lithium zinc antimonide (P6_3mc, #186), uniaxial strain ∥ [010]: -1.2%
functional: HSE06@PBE
computed lowest direct bandgap: 1.161 eV